First-principles data

## MgB4 (magnesium tetraboride) (space group Pnma, #62)
r2SCAN+D3 results
strongest infrared line: 142 cm⁻¹
strength of the strongest infrared line: 400 km/mol per formula unit
strength per volume of all the infrared lines: 33.22 km/mol per Å³
share of the strongest infrared line in the strength of all: 27 %
highest vibration at Γ, without the longitudinal shift: 1149 cm⁻¹

## Sr2CuF6 (space group Cmce, #64)
r2SCAN+U results
strongest infrared line: 312 cm⁻¹
strength of the strongest infrared line: 315 km/mol per formula unit
strength per volume of all the infrared lines: 13.65 km/mol per Å³
share of the strongest infrared line in the strength of all: 17 %
highest vibration at Γ, without the longitudinal shift: 514 cm⁻¹

## CuGaGeS4 (space group I-4)
r2SCAN meta-GGA results
strongest infrared line: 342 cm⁻¹
strength of the strongest infrared line: 724 km/mol per formula unit
strength per volume of all the infrared lines: 12.92 km/mol per Å³
share of the strongest infrared line in the strength of all: 40 %
highest vibration at Γ, without the longitudinal shift: 383 cm⁻¹

## InGa7As8 (space group F-43m, #216)
r2SCAN meta-GGA results
strongest infrared line: 259 cm⁻¹
strength of the strongest infrared line: 2924 km/mol per formula unit
strength per volume of all the infrared lines: 8.29 km/mol per Å³
share of the strongest infrared line in the strength of all: 94 %
highest vibration at Γ, without the longitudinal shift: 259 cm⁻¹